Calculated properties

DD-r2SCANH with spin-orbit coupling run on Ag3VO4 [Pmn2_1, #31] finished: calculated band gap = 2.72 eV
DFT (r2SCAN) run on GaTaO2 [Cmmm, #65] finished: calculated band gap = 0.00 eV
DFT (r2SCAN) run on LuMoGe [P4/nmm] finished: calculated band gap = 0.00 eV
hybrid DFT (HSE06) run on CsPbVSe4 [P2_12_12_1, #19] finished: calculated band gap = 2.09 eV
r2SCAN+U+rVV10 run on Cu3FeGaRh3O9 [P3m1, #156] finished: calculated band gap = 0.89 eV
DFT (r2SCAN) run on Th2Se3 [P4_2/nmc, #137] finished: calculated band gap = 0.00 eV
hybrid DFT (HSE06) run on chalcopyrite MgSnSb2 finished: calculated band gap = 1.03 eV
hybrid DFT (HSE06) run on RbRaAs [F-43m] finished: calculated band gap = 0.95 eV